Calculated properties

At the DFT-PBEsol level, Ru7B3 (P63mc) (face: (1 0 0), rich: B) shows a surface energy of the lowest termination of (100) at the B-rich limit of 2.88 J/m² and a work function of the lowest termination of (100) at the B-rich limit of 4.87 eV.

According to DFT-PBEsol, Pd7B3 (P63mc) (face: (1 0 0), rich: B) has a surface energy of the lowest termination of (100) at the B-rich limit of 1.79 J/m² and a work function of the lowest termination of (100) at the B-rich limit of 4.81 eV.